Computed values

Cl6In2LaNa in R3, #146; optB88-vdW (remark: doubtful); CBM effective mass 1.96 m₀
AsIn3P2 in I-4m2, #119; DFT-PBEsol (remark: doubtful: the gap is so narrow that the bands may be inverted); harmonic average of the effective mass of holes over crystal directions 0.049 m₀
MoWGe4 in Cmmm; r2SCAN+SOC; DOS within ~0.4 eV of EF 0.216 states/eV per atom; WGe2–MoGe2 mixing energy (I4/mmm endmembers as reference) -2.031 meV per atom
Cu4ScTiZr6 in I4mm, #107; SOGGA; atomic volume 18.1 Å³ per atom
Y3Si2 in R-3m; HSE06+D3(BJ); minimum optical phonon frequency ω_min at the Γ point (imaginary modes negative) 82.54 1/cm
CdS3Zn2 in I-4m2, #119, (001) in-plane biaxial strain of +2.25%; DFT (r2SCAN); lattice strain Δd/d0 of the (001) planes -2.912 %
BSe in P-3m1, #164; mTASK; calculated bandgap 2.96 eV
I6LiMg2Na in Cm, #8; hybrid DFT (HSE06); calculated direct band gap 4.348 eV
CuLaS3Sn in P21/m, #11; SG4; formation energy per atom -1.07 eV per atom
Al2BiSbTe4 in P2/m; DFT (LDA); formation energy per atom -0.13 eV per atom
Hf2In3Zr in Cmmm, #65; HISS; minimum optical phonon frequency ω_min at the Γ point (imaginary modes negative) 110.8 1/cm
AgPPd in F-43m, #216; HSE12s; bulk elastic modulus 120 GPa